Simulation summary

Ru GB diffusion in fcc Rh (along the Σ3(111)[1-10] STGB) by RPBE (remark: the same calculation in r2SCAN missed its lab check; not relaxed in its magnetic state) => solute segregation energy from the preferred site in bulk rhodium (negative for binding) -0.02 eV
S diffusion along the coincidence interface of Rh(111) with N-terminated WC-type TaN(0001), matched at 16:13 surface cells, rotated by 13.9°, TaN strained by 1.5% and 1.5% by GGA-PBEsol (remark: the same calculation in r2SCAN missed its lab check; an idealized interface) => solute segregation energy from the preferred site in bulk rhodium (negative for binding) -1.24 eV
La diffusion along the coincidence interface of Rh(111) with Al-terminated α-Al2O3(0001), matched at 3:1 surface cells, rotated by 30°, Al2O3 strained by -2.2% and -2.2% by RPBE (remark: the same calculation in r2SCAN missed its lab check; an idealized interface; the cell's two interfaces act on each other across the thin layer) => solute segregation energy from the preferred site in bulk rhodium (negative for binding) -3.11 eV